With DFT (PBEsol), we obtain for BaEuCoAgAs2 in Pmm2, no. 25 (1 + 1 superlattice) (remark: doubtful) a mean density of states in a window of roughly ±0.4 eV centred on EF of 1.263 states/eV per atom and a spin polarization ratio near the Fermi energy of 42.31 %. Calculations on cubic lanthanum aluminium oxide with GW (G0W0 from PBE) yield a calculated band gap of 4.74 eV. Measurements on LaAlO3 (amorphous) find a band gap of 5.6 eV. Calculations on MgZnS2 in P3m1, no. 156 with DFT (PBE) yield a me* of 0.21 m0. With DFT (PBEsol), we obtain for SnGeSi6 in P3m1, no. 156 (3 + 3 superlattice) a ρ of 3.412 g/cm³, a mean NN distance of 2.391 Å, an a-axis lattice constant of 3.935 Å, a cell length c of 39.18 Å, a mean separation ⟨d⟩ between tin and its 4 closest neighbors of 2.524 Å and a mean separation ⟨d⟩ between germanium and its 4 closest neighbors of 2.411 Å. Calculations on Cu2AlInO4 in P3m1 (2 + 2 superlattice) with MACE-MPA-0 (machine-learned potential) yield a volume per atom of 12.6 Å³ per atom. With PET-MAD-S 1.6 (machine-learned potential), we obtain for CsKAl2F8 in P-4m2, no. 115 (2 + 2 superlattice) a volume per atom of 17.4 Å³ per atom. With DFT (PBE), we obtain for CsRbSe in P4/nmm, no. 129 (1 + 1 superlattice) a formation energy of -1.07 eV per atom. With PBE+rVV10L, we obtain for a two-dimensional structure of HfSeTe (two layers, parallel, Te over Se) a mean density of states in a window of roughly ±0.2 eV centred on EF of 0.218 states/eV per atom. With PET-OMat-S (machine-learned potential), we obtain for ThAu in Cmcm, no. 63 a formation energy of -0.65 eV per atom. Calculations on a two-dimensional structure of cobaltous bromide (two layers, parallel, Br over Co) with rev-vdW-DF2 yield a magnetic moment per atom of 1.00 μB per atom. Calculations on HgZnSSe in R3m with SevenNet-l3i5 (machine-learned potential) yield a volume per atom of 25.3 Å³ per atom. Calculations on HfSeS in P-3m1, no. 164 (2 + 2 superlattice) with PET-OMAD-S+D3(BJ) (machine-learned potential) yield a bulk modulus of 44 GPa. With r2SCAN+rVV10, we obtain for a sheet of PbBr2 an E_vac − E_CBM of 4.10 eV. Calculations on PtIrCo in P3m1, no. 156 with DFT-LDA (remark: not the ground state) yield a mean density of states in a window of roughly ±0.4 eV centred on EF of 1.358 states/eV per atom, a spin polarization ratio near the Fermi energy of -8.39 % and a largest single-site spin moment (m_max) of 1.336 Bohr magnetons. Calculations on Na6BiP in P-3m1 (2 + 2 superlattice) with HSE06+D3(BJ) yield a calculated band gap of 0.32 eV. Calculations on a sheet of CaCl2 with PBEsol+D3(BJ) yield a formation energy of -2.47 eV per atom. With HSE06@PBE, we obtain for BaSrHf2O6 in P4/mmm, no. 123 a calculated band gap of 5.43 eV. With DFT-LDA, we obtain for a two-dimensional structure of stannic selenide a valence band maximum below the vacuum level of 6.12 eV. Calculations on Sn2Pb2Se2TeS in P4/mmm, no. 123 (1 + 1 superlattice) with DFT-LDA yield a calculated band gap of 0.00 eV. Calculations on Cs2Pb2Br3Cl3 in R-3m (1 + 1 superlattice) with PET-OMat-S (machine-learned potential) yield a formation energy of -1.57 eV per atom. Calculations on a two-dimensional structure of dibismuth tritelluride (two layers, parallel, Te over Bi) with rSCAN yield an E_vac − E_CBM of 4.29 eV. Calculations on a two-dimensional structure of indium(II) sulfide (two layers, parallel, S over S) with PBEsol+D3 yield an E_vac − E_CBM of 4.91 eV. Calculations on a two-dimensional structure of molybdenum(IV) selenide (two layers, turned 180°, Se over Mo) with rev-vdW-DF2 yield a valence band maximum below the vacuum level of 5.36 eV. Calculations on a two-dimensional structure of germanium carbide (two layers, parallel, C over C) with rev-vdW-DF2 yield an E_vac − E_CBM of 3.51 eV.